Simulation summary

According to PBEsol, Bi2S6Ta3 (#193) (r2SCAN structure) has a ρλ along the a axis at constant λ of 31.2 ×10⁻¹⁶ Ω m², a (ρ₀λ)_c, constant mean free path of 51.4 ×10⁻¹⁶ Ω m² and a product of bulk resistivity and electron mean free path ρ0λ (constant λ, conductivity averaged over directions) of 35.9 ×10⁻¹⁶ Ω m².
According to r2SCAN, an In atom (neighbours O at 2.07, 2.10, 2.18, 2.24 and 2.26 Å; nearest metal Ga at 3.08 Å; 3.68 Å from the defect) at interstitial H (charge +1; as a hydroxyl; nearest metals Ga at 2.3 Å, Ga at 2.5 Å, In at 2.7 Å, In at 3.1 Å and In at 3.3 Å) in non-crystalline In-Ga oxide of metal composition In:Ga = 2:1 (remark: such values missed their lab check, which had only other elements; a learned potential made the glass; includes a lasting rearrangement of the glass) has a C_Q (e²qQ/h) of ¹¹⁵In of 169 MHz and a quadrupole asymmetry parameter η of 0.36.
At the r²SCAN-D4//PBE0-D3(BJ) level, the gas-phase reaction SiMe3(OiPr) → SiMe3(OH) + propene (remark: not checked against measurements) shows a reaction enthalpy at 298 K of 65.1 kJ mol⁻¹.
At the HSE06 (partly with r²SCAN force constants) + T-matrix and Boltzmann transport level, lithium on the silicon site (Li_Si) in beta-silicon nitride (#176) (charge -3, no free-carrier scattering, 1e20 defects/cm³) (remark: the same calculation in r2SCAN missed its lab check on dopants that give free carriers; the defect's scattering is probably a little low; this method makes the pure crystal's conductivity far too high) shows a mean phonon-defect scattering rate at 2 THz (force-constant perturbation only) of 0.84 ns⁻¹, a mean phonon-defect scattering rate at 3 THz (force-constant perturbation only) of 13 ns⁻¹, a mean phonon-defect scattering rate at 4 THz (force-constant perturbation only) of 23 ns⁻¹, a mean phonon-defect scattering rate at 6 THz (force-constant perturbation only) of 230 ns⁻¹, a mean phonon-defect scattering rate at 8 THz (force-constant perturbation only) of 220 ns⁻¹ and a mean phonon-defect scattering rate at 12 THz (force-constant perturbation only) of 180 ns⁻¹.
According to PBEsol, Ba3Ge5 (#63) (r2SCAN structure, axes b < a < c) has a Sharvin conductance per unit area through the (111) plane of 0.211 ×10¹⁵ S/m².
At the RPBE level, Mo (bcc) sigma-5 (210)[001] symmetric tilt boundary containing N (one solute atom per 0.89 nm²) (remark: only its sign in r2SCAN was checked against measurements) shows a ΔW_sep per solute atom (Rice-Wang), as-cleaved solute site, negative for embrittlement of -0.45 eV.
According to r²SCAN-D4//ωB97X-D3(BJ), the electron-attachment-induced cleavage of vapor-phase BF(NH2)2 into neutral B(NH2)2 and the atomic fluorine anion (remark: not checked against measurements) has a thermochemical threshold at 0 K of 3.74 eV.
At the RPBE//rev-vdW-DF2 level, CHNH2(ads) → CHNH(ads) + H(ads) on ε-TaN(10-11) (N termination) shows an activation energy from the adsorbed reactant of 0.89 eV.
At the rev-vdW-DF2 level, scission of surface-bound RhH(CO)2 into surface-bound RhH(CO) and CO on Rh(111) (remark: this method missed its lab check) shows an activation energy from the adsorbed reactant of 0.26 eV.
According to LDA on r²SCAN+rVV10 geometries, a freestanding Hf0.5Zr0.5O2 membrane with (010) faces and 6 cation layers, derived from the monoclinic P21/c polymorph (Hf and Zr in alternate planes, with 1 HCl taken up on each face per 27 Å² cell) (remark: not checked against measurements) has a surface formation energy (mean of both faces, relative to the crystal and free HCl at 0 K) of 0.7 J/m², an energy above the monoclinic bulk (space group P21/c), with HCl referenced to the free molecule at 0 K of 184.8 meV per cation and a binding energy per adsorbed HCl relative to the pristine film (negative for favorable binding) of -1.622 eV.
According to HSE06+rVV10 on r²SCAN+rVV10 geometries, single Pt atom on freestanding 1H-WSe2 monolayer with two adjacent Se column vacancies (four Se atoms missing) (remark: the same calculation in r2SCAN+rVV10 missed its lab check) has a binding energy at the most stable site, relative to the free atom (positive = bound) of 5.65 eV, a transition-state energy for penetration relative to the free atom of -4.81 eV, an energy of the lowest-energy site referenced to the adatom on the pristine sheet of -3.07 eV and an ETS for penetration vs. adatom on the pristine sheet of -2.23 eV.
At the r2SCAN level, a Zn atom (bonded to 3 O; to 4 O without the defect; 2.52 Å from the defect) at an O vacancy (charge 0; the missing O was bonded to 1 Ga and 3 Zn; nearest metals Ga at 1.6 Å, Zn at 1.6 Å, Zn at 1.9 Å, Zn at 2.5 Å and Zn at 3.3 Å) in amorphous mixed oxide of indium, gallium and zinc in the atomic proportions 1:3:6 (remark: such values missed their lab check; a learned potential made the glass) shows a nuclear quadrupole coupling constant C_Q of ⁶⁷Zn of 48.9 MHz and a quadrupole asymmetry parameter η of 0.02.
According to B2GP-PLYP-D3(BJ)//ωB97X-D3(BJ), the gas-phase DI channel e⁻ + AlHI2 → 2e⁻ + AlI2⁺ + H (remark: not checked against measurements) has a thermochemical threshold at 0 K of 10.39 eV.
At the harmonic transition-state theory on RPBE//rev-vdW-DF2 level, SiF2N(CH3)2_ads → SiFN(CH3)2_ads + F_ads on silicon-terminated tetragonal WSi2(112) shows a log10(k1/s⁻¹), forward step, T = 200 °C of 6.5, a log10(k1/s⁻¹), forward step, T = 300 °C of 7.6 and a log10(k1/s⁻¹), forward step, T = 400 °C of 8.4.
At the PBEsol + Landauer transport level, the fcc Ir Σ11 (113)[1-10] symmetric tilt GB with Cu at the boundary (substituting for Ir, 8.16 solute atoms per nm²) (remark: the same calculation in r2SCAN missed its lab check on pure metals' clean boundaries; may not be converged) shows an excess specific resistance relative to the clean boundary of 0.255 fΩ m², a specific resistance of 0.534 fΩ m², a mean electron reflectivity of 52.2 % and an areal Landauer conductance of 0.9783 ×10¹⁵ S/m².
At the r2SCAN level, a free-standing 0.83 nm diameter [001] nanowire of CuAl2 (I4/mcm) (18 atoms per repeat, as Al12Cu6) shows a fractional coordination loss 1 − ⟨Z⟩/Z_bulk of the ideal cut (neighbors within 3.06 Å) of 31 % and a proportion of under-coordinated atoms in the unrelaxed, as-cut geometry of 78 %.